First-principles data

In₂BAs₃ (space group P3m1, #156) (at a (0001) biaxial strain of +3%, indices referred to the ordered structure's axes) was studied in RPBE+D3, where its DOS within ~0.4 eV of EF equals 0.084 states/eV per atom.
Within r2SCAN meta-GGA, a neutral Nb-on-W antisite (next to 8 W) in NbW3 (space group P4/mmm) (32-atom cell) is found to have a DOS within ~0.4 eV of EF of 0.407 states/eV per atom.
Sn₅Ge₃ (tin germanide) (space group P4̄3m, #215) was studied in r2SCAN+rVV10 (remark: doubtful), where its DOS within ~0.4 eV of EF equals 0.064 states/eV per atom.
Within DFT (PBEsol), a neutral lanthanum monovacancy in LaSbTe (space group P4/nmm, #129) (supercell size: 24 atoms) (remark: doubtful) is found to have a DOS within ~0.4 eV of EF of 0.481 states/eV per atom.
Within DFT (PBE), Al substituting for Li (next to 4 Ag and 4 Li) in Li4Ag2PbBi (space group R3m) (1 in 16) is found to have a DOS within ~0.4 eV of EF of 0.172 states/eV per atom.
Within r2SCAN meta-GGA, a neutral silicon monovacancy in TaAlCSi (space group R3m, #160) (supercell size: 28 atoms) is found to have a DOS within ~0.4 eV of EF of 0.282 states/eV per atom.
Within LAK, S (space group Pm-3m) is found to have a DOS within ~0.4 eV of EF of 0.479 states/eV per atom.
Vanadium substituting for niobium in HfNbS₄ (hafnium niobium sulfide) (space group P3̄m1, #164) (1 out of 4) was studied in optB86b-vdW, where its DOS within ~0.4 eV of EF equals 0.396 states/eV per atom, its total spin moment ms of the cell equals 0.004 μ_B and its largest local magnetic moment (spin contribution) equals 0.003 μ_B.